hexagonal ZnO (P63mc) with Bi substituting for 6.25% of the Zn atoms (2.6×10²¹ cm⁻³), neutral dopants on a regular lattice, r2SCAN cell of the dopant-free crystal, SOC off by HSE06 on r2SCAN geometries (remark: not checked against measurements) => Fermi-surface spectral weight of the unfolded band 53 %, Bi-derived fraction of the band at the Fermi level EF 17 %, projected weight of the undoped band on the atom to be replaced, at the Fermi surface 2.7 %
F-43m CdTe containing 9.0×10²⁰ cm⁻³ of Cl_Te defects (6.25% of Te sites), periodic doping, neutral charge state, lattice vectors held at pristine r2SCAN+rVV10 values, SOC off by HSE06 on r2SCAN geometries (remark: not checked against measurements) => Fermi-surface spectral weight of the unfolded band 62 %, Cl-derived fraction of the band at the Fermi level EF 4.6 %, projected weight of the undoped band on the atom to be replaced, at the Fermi surface 2.9 %
γ-InSe (R3m) doped with P on 6.25% of the Se sites (1.1×10²¹ cm⁻³), no SOC, bulk layered, periodic neutral dopants at the undoped r2SCAN+rVV10 lattice constants, 3m site beside 3 In, lower half of the layer in z by HSE06 on r2SCAN+rVV10 geometries (remark: not checked against measurements; another form is close in energy, and other methods may prefer it) => Fermi-surface spectral weight of the unfolded band 59 %, P-derived fraction of the band at the Fermi level EF 22 %, projected weight of the undoped band on the atom to be replaced, at the Fermi surface 4.4 %
cubic BN (F-43m) with a 1.56% O fraction on the N sublattice (1.3×10²¹ cm⁻³), neutral dopants on a regular lattice, r2SCAN cell of the dopant-free crystal, SOC off by LAK on r2SCAN geometries (remark: not checked against measurements) => Fermi-surface spectral weight of the unfolded band 61 %, O-derived fraction of the band at the Fermi level EF 7.0 %, projected weight of the undoped band on the atom to be replaced, at the Fermi surface 0.6 %
zinc-doped silicon (Fd-3m) with a substitutional dopant concentration of 7.7×10²⁰ cm⁻³ (1.56 at.%), neutral dopants on a regular lattice, r2SCAN cell of the dopant-free crystal, SOC off by TASK on r2SCAN geometries (remark: not checked against measurements; the band is ill-defined at some k-points) => Fermi-surface spectral weight of the unfolded band 53 %, Zn-derived fraction of the band at the Fermi level EF 13 %, projected weight of the undoped band on the atom to be replaced, at the Fermi surface 1.6 %